Calculated properties

According to DFT-LDA, perovskite SrTiO3 with 4 Ba for Sr in 8 formula units (one quasi-random cell, (001) film clamped to the lattice of SrMoO3, space group Cc, pseudocubic axes a ≤ b, single domain at 0 K and fixed strain) (remark: the same calculation in r2SCAN+rVV10 missed its lab check; a very soft mode makes the permittivity uncertain normal to the film; functionals disagree over twofold along one direction; for one orientation of the dopants; the cell is polar, so this may be a frozen ferroelectric's response; omits the quantum motion that keeps real SrTiO3 non-polar) has a static relative permittivity ε_r (lowest principal value) of 84.7, a second-largest eigenvalue of the total (electronic + ionic) dielectric tensor of 151 and a static dielectric constant ε_s (largest principal component) of 590. According to GGA-PBEsol, Zr-substituted perovskite SrTiO3 (1 Zr on Ti sites per 4 formula units) ((111) film clamped to the lattice of SrRuO3, space group P1, pseudocubic axes a ≤ b ≤ c, single domain at 0 K and fixed strain) (remark: the same calculation in r2SCAN+rVV10 missed its lab check; functionals disagree over twofold along one direction; for one orientation of the dopants; the cell is polar, so this may be a frozen ferroelectric's response; omits the quantum motion that keeps real SrTiO3 non-polar) has a static relative permittivity ε_r (lowest principal value) of 52.1, a second-largest eigenvalue of the total (electronic + ionic) dielectric tensor of 148 and a static dielectric constant ε_s (largest principal component) of 160. According to GGA-PBEsol, rutile TiO2 with 1 Zr for Ti in 8 formula units ((110) film clamped to the lattice of RuO2, space group P1, the ideal rutile cell's axes a ≤ b, single domain at 0 K and fixed strain) (remark: the same calculation in r2SCAN+rVV10 missed its lab check; a very soft mode makes the permittivity uncertain normal to the film; functionals give different space groups; for one orientation of the dopants; the cell is polar, so this may be a frozen ferroelectric's response; undoped rutile TiO2 comes out much too soft) has a static relative permittivity ε_r (lowest principal value) of 167, a second-largest eigenvalue of the total (electronic + ionic) dielectric tensor of 237 and a static dielectric constant ε_s (largest principal component) of 1200. According to DFT-LDA, rutile-structured TiO2 with Ti-site co-substitution of 1 Al and 1 Ta per 8-f.u. supercell (lowest-energy config. found, (001) film, +2% biaxial strain, SG Cm, ideal rutile axes a ≤ b, single-domain, 0 K, const. strain) (remark: the same calculation in r2SCAN+rVV10 missed its lab check; the cell is polar, so this may be a frozen ferroelectric's response; undoped rutile TiO2 comes out much too soft) has a static relative permittivity ε_r (lowest principal value) of 88.4, a second-largest eigenvalue of the total (electronic + ionic) dielectric tensor of 121 and a static dielectric constant ε_s (largest principal component) of 137.